Simulation summary

cubic Cu2In (Fd-3m, cubic), V_Cu^0, 24-site supercell | HSE06 (remark: doubtful) | DOS near E_F (about ±0.4 eV) 0.284 states/eV per atom
tetragonal ScRh2Si (I4/mmm, tetragonal) | PBEsol (remark: without LO-TO splitting) | ω_max(Γ) 323 1/cm
Ru3NiAl4 (I4/mmm) | optPBE-vdW | DOS near E_F (about ±0.4 eV) 0.456 states/eV per atom
tetragonal RaCd2P2 (I4/mmm, tetragonal), V_P^0, 25-site supercell | HSE06 | calculated widest DOS gap near the Fermi level E_F 1.197 eV | calculated E_LUMO − E_HOMO 0.000 eV
rhombohedral NaClF2 (R-3m, rhombohedral), (10-10) slab, 6.5 Å thick | HSE06 | ionization potential 7.98 eV
orthorhombic SrCaZnAs2 (Cmc21, orthorhombic) | PET-MAD-S 1.6 (machine-learned potential) | formation energy -1.20 eV atom⁻¹
orthorhombic NbCoAl (Pnma, orthorhombic), (100) slab, 6.0 Å thick | MACE-MPA-0 (machine-learned potential) | specific surface energy 2.21 J m-2
cubic ScRhCuAl (F-43m, cubic) | HSE06 | DOS near E_F (about ±0.2 eV) 0.438 states/eV per atom | average Fermi velocity 6.671 10⁵ m/s
tetragonal Zr4NiCu (I422, tetragonal) | r2SCAN | average volume per atom 18.6 Å³ per atom
monoclinic GeGa4Se7 (Pc, monoclinic), Cl_Se (site 2 of 7), 1 out of 28 | r2SCAN+D3(BJ) (remark: doubtful: it includes the strain energy of another functional's geometry) | substitution energy 1.11 eV
monoclinic Ba5Bi2O2 (C2/m, monoclinic), (110) slab, 10.3 Å thick | HSE12 | calculated direct band gap 1.115 eV
rhombohedral BiSbTe3 (R3m, rhombohedral), 2D form, 1-layer | PET-OMat-S+D3(BJ) (machine-learned potential) | formation energy -0.09 eV atom⁻¹